First-principles data

Calculations on MgTaBi (P4/nmm) with DFT-r2SCAN (remark: doubtful: the cell is unstable against strain in DFT) yield an elastic stiffness constant C11 of 85.23 GPa, an elastic stiffness constant C12 of 115.7 GPa, an elastic stiffness constant C13 of 46.48 GPa, an elastic stiffness constant C33 of 133.1 GPa and an elastic stiffness constant C44 of 23.72 GPa.